Simulation summary

Task: estimate the r2SCAN+rVV10 result for a NbIr(110) [P4/mmm]/BaPdS2(110) [Cmcm] stack.
Answer: shortest nearest-neighbor distance across the interface 2.31 Å and interface dipole (ID) 1.65 eV

Q: What does r2SCAN+rVV10 give for a Ca3PN(110) [Pm-3m]/LaLuO3(100) [Pnma] stack?
A: The ideal work of separation (W_sep) is 0.98 J/m^2, the shortest nearest-neighbor distance across the interface is 2.24 Å and the interface dipole (ID) is -0.76 eV.

Task: estimate the r2SCAN+rVV10 result for an AlF3(10-14) [R-3c]/InP(110) [F-43m] stack.
Answer: ideal work of separation (W_sep) 0.74 J/m^2, shortest nearest-neighbor distance across the interface 2.20 Å and interface dipole (ID) 1.88 eV

Q: What does r²SCAN give for largely disordered HfLa on amorphous ZrO2 with 2 O/nm² between them (remark: a learned potential made the glass)?
A: The workfunction of the detached gate metal is 2.792 eV and the unrelaxed work of adhesion is 3.807 J/m^2.

Q: What does r2SCAN+rVV10 give for a Mg3NF3(100) [Pm-3m]/Sb2Te2Se(0001) [R-3m] stack?
A: The ideal work of separation (W_sep) is 0.34 J/m^2, the shortest nearest-neighbor distance across the interface is 3.34 Å and the interface dipole (ID) is -0.34 eV.

Q: What does r²SCAN give for the Cd/CdS(000-1) contact?
A: The interfacial energy σ is 0.30 J/m^2.

Task: estimate the r2SCAN+rVV10 with HSE06 band edges result for a LiZnN(110) [F-43m]/ScNiBi(110) [F-43m] stack.
Answer: valence-band edge of LiZnN above that of ScNiBi -1.70 eV and conduction-band edge of LiZnN above that of ScNiBi 0.00 eV

Task: estimate the r²SCAN result for the ScPt3/AlGaAs2(001) contact.
Answer: interfacial energy σ 0.38 J/m^2